Simulation summary

With r²SCAN, we obtain for Zn₃Ni₂Ca (No. 191) a number of electrons in occupied 3d states per Ni atom of 9.1, a mean energy of the filled nickel 3d states measured from the Fermi level of -1.81 eV, a number of electrons in occupied 3d states per Zn atom of 10 and a mean energy of the filled zinc 3d states measured from the Fermi level of -7.50 eV. Calculations on NbFe4Pt5 (P4/mmm) with r²SCAN yield a number of electrons in occupied 4d states per Nb atom of 4.2, a mean energy of the filled niobium 4d states measured from the Fermi level of -2.76 eV, a number of electrons in occupied 3d states per Fe atom of 6.5, a mean energy of the filled iron 3d states measured from the Fermi level of -3.34 eV, a number of electrons in occupied 5d states per Pt atom of 9.0 and a mean energy of the filled platinum 5d states measured from the Fermi level of -3.89 eV. With r²SCAN, we obtain for Sn₂Mn₆CN (No. 123) a number of electrons in occupied 3d states per Mn atom of 5.6, a mean energy of the filled manganese 3d states measured from the Fermi level of -3.24 eV, a number of electrons in occupied 5s states per Sn atom of 1.6, a mean energy of the filled tin 5s states measured from the Fermi level of -8.43 eV, a number of electrons in occupied 5p states per Sn atom of 3.3 and a mean energy of the filled tin 5p states measured from the Fermi level of -3.65 eV. With r²SCAN, we obtain for TiHf₃ (No. 194) a number of electrons in occupied 5d states per Hf atom of 3.1, a mean energy of the filled hafnium 5d states measured from the Fermi level of -1.77 eV, a number of electrons in occupied 3d states per Ti atom of 2.8 and a mean energy of the filled titanium 3d states measured from the Fermi level of -1.41 eV. Calculations on LiSnS2 (R-3m) with r²SCAN yield a number of electrons in occupied 5s states per Sn atom of 1.6, a mean energy of the filled tin 5s states measured from the Fermi level of -6.51 eV, a number of electrons in occupied 5p states per Sn atom of 1.8, a number of electrons in occupied 3p states per S atom of 4.8 and a mean energy of the filled sulfur 3p states measured from the Fermi level of -3.53 eV. Calculations on Zr₃Si₂ (No. 127) with r²SCAN yield a number of electrons in occupied 4d states per Zr atom of 3.2, a mean energy of the filled zirconium 4d states measured from the Fermi level of -1.72 eV, a number of electrons in occupied 3p states per Si atom of 3.0 and a mean energy of the filled silicon 3p states measured from the Fermi level of -2.92 eV. Calculations on LaFr₃F₆ (No. 12) with r²SCAN yield a number of electrons in occupied 5d states per La atom of 1.0, an occupied La 5d band center relative to the valence band maximum of -1.34 eV, a number of electrons in occupied 4f states per La atom of 0.2, an occupied La 4f band center relative to the valence band maximum of -0.62 eV, a number of electrons in occupied 2p states per F atom of 5.7 and an occupied F 2p band center relative to the valence band maximum of -0.82 eV. Calculations on CaPtAgAl5 (Imm2) with r²SCAN yield a number of electrons in occupied 5d states per Pt atom of 9.1, a mean energy of the filled platinum 5d states measured from the Fermi level of -4.48 eV, a number of electrons in occupied 4d states per Ag atom of 9.7, a mean energy of the filled silver 4d states measured from the Fermi level of -6.32 eV, a number of electrons in occupied 3p states per Al atom of 2.3 and a mean energy of the filled aluminum 3p states measured from the Fermi level of -3.67 eV. Calculations on W₅Sr₃N₁₂ (No. 230) with r²SCAN yield a number of electrons in occupied 5d states per W atom of 3.4, an occupied W 5d band center relative to the valence band maximum of -3.77 eV, a number of electrons in occupied 2p states per N atom of 4.2 and an occupied N 2p band center relative to the valence band maximum of -2.47 eV. With r²SCAN, we obtain for CaPd4Sn6 (I-42m) a number of electrons in occupied 4d states per Pd atom of 9.4, a mean energy of the filled palladium 4d states measured from the Fermi level of -3.88 eV, a number of electrons in occupied 5s states per Sn atom of 1.5, a mean energy of the filled tin 5s states measured from the Fermi level of -7.56 eV, a number of electrons in occupied 5p states per Sn atom of 2.6 and a mean energy of the filled tin 5p states measured from the Fermi level of -3.24 eV. Calculations on SnRh₂SrSb (No. 129) with r²SCAN yield a number of electrons in occupied 4d states per Rh atom of 8.6, a mean energy of the filled rhodium 4d states measured from the Fermi level of -2.48 eV, a number of electrons in occupied 5s states per Sn atom of 1.5, a mean energy of the filled tin 5s states measured from the Fermi level of -7.86 eV, a number of electrons in occupied 5p states per Sn atom of 2.8 and a mean energy of the filled tin 5p states measured from the Fermi level of -2.99 eV. With r²SCAN, we obtain for AuPdGe₂ (No. 164) a number of electrons in occupied 4d states per Pd atom of 9.2, a mean energy of the filled palladium 4d states measured from the Fermi level of -3.77 eV, a number of electrons in occupied 5d states per Au atom of 9.5, a mean energy of the filled gold 5d states measured from the Fermi level of -5.35 eV, a number of electrons in occupied 4s states per Ge atom of 1.6 and a mean energy of the filled germanium 4s states measured from the Fermi level of -8.59 eV.